Simulation summary

Q: What does r2SCAN meta-GGA give for Ca2Pd3Pt3Al4 (space group Cmmm, #65)?
A: The formation energy is -1.01 eV per atom.

Task: estimate the r2SCAN meta-GGA result for a Mo-for-Pt substitution in Ti3Pt (space group Pm-3n, #223) (substitution level 1/8).
Answer: density of states within about 0.4 eV of the Fermi level 1.210 states/eV per atom

Q: What does r2SCAN meta-GGA give for neutral antisite Ir on the Ga sublattice (site 1 of 2) in ordered IrGa0.75Al0.25 (space group P4/mmm, #123) (32-atom supercell)?
A: The density of states within about 0.4 eV of the Fermi level is 0.314 states/eV per atom.

Q: What does WC give for neutral interstitial Sn in MgTl2SnTe4 (space group I-42m, #121) (32-atom supercell)?
A: The computed gap between filled and empty levels is 0.078 eV.